H₂O₂ on Si(111) whose top Si atoms each carry one CH₃, coverage 0.87 per nm², reacted: split into OH2 (unbound) and O (on Si), 1 O-O and 1 O-H bonds opened and 1 O-H bond formed / HSE06-D3//r2SCAN+rVV10 (remark: not checked against measurements; other products may be lower) / ΔE_ads, reactive, from the gas phase (exothermic < 0) -4.30 eV
SiMe3(NHSiMe3) adsorbed on bare Co(0001), coverage 0.68 per nm², reacted: split into Si2C5H16N (on Co) and CH3 (on Co), 1 Si-C bond opened / rev-vdW-DF2 (remark: the same calculation in r2SCAN+rVV10 missed its lab check; other products may be lower) / ΔE_ads, reactive, from the gas phase (exothermic < 0) -1.50 eV
CF₂ on the clean bixbyite Y₂O₃(111) surface, coverage 0.52 per nm², reacted: split into CO (with O from the surface, on Y) and 2 × F (on Y), 2 C-F bonds opened / RPBE-D3//r2SCAN+rVV10 (remark: not checked against measurements; other products may be lower) / ΔE_ads, reactive, from the gas phase (exothermic < 0) -5.40 eV
F₂/fluorinated m-HfO₂(-111) (18.3 F nm⁻²), coverage 0.76 per nm², reacted: split into 2 × F (on Hf), 1 F-F bond opened / RPBE-D3//r2SCAN+rVV10 (remark: not checked against measurements; the surface is metastable, as it has a lower form; other products may be lower) / ΔE_ads, reactive, from the gas phase (exothermic < 0) -3.64 eV